Cs4TlCe3Se8 in R-3m
functional: r2SCAN+rVV10
mean atoms-in-molecules (AIM) basin volume for Cs: 38.4 Å3
mean atoms-in-molecules (AIM) basin volume for Tl: 26.1 Å3
mean atoms-in-molecules (AIM) basin volume for Ce: 21.1 Å3
mean atoms-in-molecules (AIM) basin volume for Se: 38.2 Å3

DyAs in Fm-3m
functional: DFT (r2SCAN)
mean Bader effective charge QB of Dy: 1.73 e
mean Bader effective charge QB of As: -1.73 e

Fe3P6O20 in C2221
functional: r2SCAN+U
magnetization M: 0.2 Bohr magnetons per atom

Ag2ICl4 in C2/m
functional: r2SCAN+rVV10
density of states at the Fermi level: 0.71 per eV per atom